DFT results

| Crystal | System | Theory | Remark | Quadrupole coupling C_Q of ¹⁷O [MHz] |
|---|---|---|---|---|
| amorphous In-Ga mixed oxide with a molar In-to-Ga ratio of 2:1 | O atom (bonded to 1 In and 2 Ga; 3.90 Å from the defect) at an O vacancy (charge +2; the missing O was bonded to 3 In and 1 Ga; nearest metals In at 2.3 Å, Ga at 2.4 Å, In at 2.5 Å, In at 3.2 Å and Ga at 3.5 Å) | LAK on r²SCAN geometries | such values missed their lab check; a learned potential made the glass | 5.67 |
| amorphous Ga-Zn mixed oxide with a molar Ga-to-Zn ratio of 5:1 | O atom (bonded to 3 Ga; 2.74 Å from the defect) at interstitial H (charge -1; as H on metal; nearest metals Ga at 1.7 Å, Ga at 1.9 Å, Ga at 2.7 Å, Ga at 3.3 Å and Ga at 3.4 Å) | LAK on r²SCAN geometries | such values missed their lab check; a learned potential made the glass; usually not the lowest form at this charge | 5.81 |